Simulation summary

LuScTa2O8 (P2) by r2SCANh -> calculated band gap 5.53 eV
Hf4InC3 (P63/mmc) by DFT-LDA -> calculated band gap 0.00 eV
Cu<sub>3</sub>Ag<sub>7</sub> (C2/m), at 4 GPa by r2SCAN meta-GGA -> lattice constant a 9.475 Å, lattice constant b 2.855 Å, lattice constant c 11.24 Å, density 10.42 g/cm³, mean distance to the nearest neighbour 2.654 Å, shortest distance from Ag to its first shell of neighbours 2.589 Å
CS2 (Cmce), at 1 GPa by DD-r2SCANH -> calculated smallest direct gap 4.950 eV, median energy of the optical transitions 6.455 eV
neon (Ne) (Fm-3m), at 4 GPa by HSE06+D3 -> calculated band gap 15.48 eV [experiment: Ne (solid) at ambient pressure: band gap = 21.69 eV (ionization to conduction band bottom)]
spinel nickel germanate, -3% uniaxial strain along [110] by r2SCAN meta-GGA -> largest spin moment on one atom 1.658 μB, energy relative to the unstrained cell 7.119 meV/atom, uniaxial stress, positive in tension -7.443 GPa [experiment: unstrained Ni2GeO4 (cubic, Fd-3m): ordered moment = 2.2 μB (for Ni, 4.2 K)]
ordered Zr<sub>0.2</sub>Ti<sub>0.8</sub>Se<sub>2</sub> (P-3m1) by r2SCAN+D3(BJ) (remark: doubtful: two programs disagree under rVV10) -> lattice constant c 30.26 Å
87R-silicon carbide, +2.4% biaxial strain in the (0001) plane, other dimensions held by HSE06 hybrid DFT -> calculated band gap 2.77 eV [experiment: unstrained SiC (21R): band gap = 2.85 eV (4 K, indirect, exciton energy gap (exciton binding energy not added))]
AgRaSCl (P4/nmm) by DFT-LDA -> mean electron mass 0.22 electron masses
SnPb<sub>3</sub>Cd<sub>2</sub>S<sub>6</sub> (P3m1) by DFT (PBEsol) -> hole mass (harmonic mean over directions) 0.236 m_e
Co<sub>5</sub>Mo (Cmmm), -1.5% biaxial strain in the (100) plane by BEEF-vdW -> net moment 0.84 μB per atom
In<sub>4</sub>HgSb<sub>4</sub>Se (R3m), -0.8% uniaxial strain along [11-20] by DFT (PBEsol) -> energy relative to the unstrained cell 0.288 meV/atom, uniaxial stress, positive in tension -0.374 GPa
Hg<sub>2</sub>U (P6/mmm), +1.2% biaxial strain in the (0001) plane by r2SCAN meta-GGA -> density of states within about 0.2 eV of the Fermi level 0.637 states/eV per atom, mean Fermi velocity 3.540 10⁵ m/s, spin polarisation near the Fermi level 43.60 %, largest spin moment on one atom 3.098 μB, energy relative to the unstrained cell 3.293 meV/atom, mean in-plane stress, positive in tension 1.888 GPa
Co3Zn4 (R-3m) by r2SCAN meta-GGA (remark: doubtful: the cells may differ in a second way, such as a distortion that only some of them made, so their differences needn't come from the stated change) -> volume 12.4 Å³ per atom
BaGeBr6 (Fm-3m) by DFT (PBEsol) -> mean electron mass 0.41 electron masses
Pb<sub>5</sub>Se<sub>2</sub>S<sub>2</sub>Te (Immm) by GAM -> volume 32.3 Å³ per atom